Formula & Symmetry & Case & Theory & Remark & Result \\
\hline
tBuCOOH adsorbed on diamond(100)-(2×1), with one H on each dimer atom & - & undissociated, 0.99 molecules/nm² & r²SCAN+rVV10 & - & substrate deformation energy E_def,sub 0.00 eV; adsorbate deformation energy 0.01 eV; interaction energy between the deformed adsorbate and the deformed surface -0.44 eV; non-local dispersion part of the adsorption energy -0.34 eV \\
reaction Al(N(CH3)2)(CH3)2* → Al(N(CH3)2)(CH3)* + CH3* on Al-terminated Al3Ta(110) & - & - & harmonic transition-state theory on rev-vdW-DF2 & this method missed its lab check on barriers; an earlier saddle may be higher; no saddle was found on the path & log10(k_1/s⁻¹), forward step, T = 200 °C 13.0; log10(k_1/s⁻¹), forward step, T = 300 °C 13.1; log10(k_1/s⁻¹), forward step, T = 400 °C 13.1; log10 of the site-normalized backward rate constant in s⁻¹ at unit coverages, 300 °C 12.3; log10 γ at 300 °C, γ = reaction probability per gas-surface collision 0.0 \\
MnP-type nickel monosilicide & #62 & Ir-for-Ni substitution (Ir_Ni) & PBEsol & not checked against measurements & V_rel 6.1 Å3; dE_f/dε for biaxial strain in the (001) plane, tension positive -40 meV/%; dE_f/dε (uniaxial stress ∥ [100], tensile ε > 0) -27 meV/% \\
the reaction Rh(CH2CHCH2)(CO)2(g) + 1/2 CH3OH(g) → Rh(s) + CH3CHCH2(g) + 1/2 HCHO(g) + 2 CO(g) & - & - & ωB97M-V with measured sublimation enthalpies & this method missed its lab check & heat of reaction at 298 K (ΔH) 0.03 eV \\
a 4-layer stack of WS2 in AbA CaC AcA CaC stacking & - & sites lettered from the bottom, anions in capitals & r²SCAN+rVV10 & not checked against measurements & VB edge position at Γ relative to E_vac on the upper side -5.350 eV; layer 1 contribution to the VBM (layers counted from the bottom) 14 %; layer 2 contribution to the VBM (layers counted from the bottom) 42 %; layer 3 contribution to the VBM (layers counted from the bottom) 35 %; layer 4 contribution to the VBM (layers counted from the bottom) 8 %; conduction band edge E_c at 0.53 of the Γ–K distance from the zone center, relative to the vacuum level on the upper side -4.066 eV \\
interstitial-site O at the 77° asymmetric boundary joining (9 -5 -4 -3) and (-3 8 -5 -7) grain surfaces in Ru (hcp) & - & site 60 of 116, sorted from most to least stable with an ML potential, 1.09 solute atoms nm⁻² & RPBE & not checked against measurements & segregation energy relative to the most stable bulk Ru site (negative = bound) -0.57 eV \\
bare (110)-oriented tungsten surface & - & reacted PhSH (split into C6H5S (on W) and H (on W)), surface coverage 0.88 nm⁻² & r²SCAN on r²SCAN+rVV10 geometries & other products may be lower & Φ (with adsorbate) 4.10 eV \\
clean TiN(100) & - & reaction Mo(MeCp)(CO)2(NO) → O* + C8H7MoNO2* (Mo(MeCp)(CO)2(NO) = dicarbonyl(methylcyclopentadienyl)(nitrosyl)molybdenum), 1.16 nm² supercell, gas pressure 10 Pa & transition-state theory on r²SCAN+rVV10 & this method missed its lab check on sticking probabilities & Arrhenius activation energy at 250 °C, relative to the adsorbed state 0.42 eV; log10 of the attempt frequency for reaction from the adsorbed state in s⁻¹ at 250 °C 13.2; log10 k_fwd (k_fwd in s⁻¹, adsorbed reactant) at 250 °C 9.2; decadic logarithm of the reverse reaction rate constant, k in s⁻¹, at 250 °C -5.9; log10 of the reactive sticking probability at 250 °C 0.0 \\
diamond cubic silicon & - & N on a lattice site next to Al on a lattice site (N_Si–Al_Si), charge 0, C3v symmetry, atom: the defect's N, with 3 Si and 1 Al as neighbours & HSE06 at r²SCAN's lattice & - & Einstein frequency along the stiffest axis (all other atoms fixed, 64-site supercell, single k-point) 472 1/cm \\
m-zirconia & - & Si-for-Zr substitution (Si_Zr), total spin moment of 1 μB in the -1 charge state and 0 μB in the -2 charge state & r2SCAN & one charge would lose its carrier to a band & generalised configuration coordinate offset ΔQ between the -1 and -2 charge states 1.57 amu^½ Å; ΔR_max between charge states -1 and -2 0.12 angstrom \\
substitutional F on the O site in amorphous Ga-Zn-O (Ga:Zn = 1:5) & - & O site, d(O–Zn) = 1.93, 1.95, 1.95, 2.02 Å in the pristine structure & HSE06 & a learned potential made the glass; not checked against measurements; one site in one model; the ion has left its site, so it's more like an interstitial near a neutral vacancy & (-1/+1) defect level below the bottom of the conduction band -0.12 eV \\
amorphous InGaZnO4 of low density (4.75 g/cm³) & - & O atom (bonded to 2 In and 1 Ga; 2.40 Å from the defect) at interstitial H (charge -1; as H on metal; nearest metals Ga at 1.5 Å, In at 3.0 Å, Ga at 3.2 Å, Ga at 3.4 Å and Ga at 3.5 Å) & HSE06 on r²SCAN geometries & such values missed their lab check; a learned potential made the glass; usually not the lowest form at this charge & electric quadrupole coupling constant C_Q of the O-17 nucleus 3.68 MHz \\
a-Al2O3 with OH coverage of 7.2 nm⁻² & - & O atom (in CO2; bonded to C, and to Al of the surface) of reacted CO2 (turned into CHO3 (with OH from the slab, on Al)), surface coverage 0.90 nm⁻² & r²SCAN ΔSCF on r²SCAN+rVV10 geometries & not checked against measurements; one small patch, and a learned potential made the glass; the surface is metastable, as it has a lower form; other products may be lower & O 1s binding energy minus that of O bonded to C in gaseous CO2 -3.72 eV; initial-state term of ΔE_B(O 1s) relative to O attached to C in CO2 gas -1.89 eV; final-state contribution to the O 1s core-level shift relative to O bonded to C in gas-phase CO2 -1.83 eV \\
cyclo[CH(SiI3)CHCHCHCH] adsorbed on Si-terminated C49-TiSi2(021) (axes a < c < b) & - & - & rev-vdW-DF2 & - & ΔZPE_ads 0.02 eV; sum of net atomic Bader charges over the adsorbate -1.10 e; adsorption-induced work function change at a coverage of one adsorbate per 1.36 nm² -0.37 eV; highest harmonic vibrational frequency of the adsorbate 3080 1/cm \\
a Si dangling bond (backed by three Si) near the interface of SiO2 on Si(001) & - & 0.7 Å into the Si from interface 2, total charge 0, reaction: Si• + H2 → Si-H + H & HISS & one path at one site in one model; the released atom ends up bonded, not free; an end point may not be fully relaxed; the path dips below its end; the same calculation in HSE06 missed its lab check & reaction energy (negative = exothermic) 0.13 eV \\
isolated Ne⁰–Xe⁰ atom pair & - & lowest-lying state found, taken as positive with the positive pole at Xe & scalar-relativistic r²SCAN & - & dipole moment at a separation of 0.5 Å -0.14 D; dipole moment at a separation of 0.6 Å 4.11 D; dipole moment at a separation of 0.7 Å 4.67 D; dipole moment at a separation of 0.8 Å 2.24 D; dipole moment at a separation of 0.9 Å 0.30 D; dipole moment at a separation of 1 Å -0.82 D \\